Simulation summary

Ba3Ti2O7 (Imm2) by DFT-HSE06 → computed band gap 3.57 eV
Ag₂MnO₆W (R3) by DFT-HSE06 → computed band gap 2.63 eV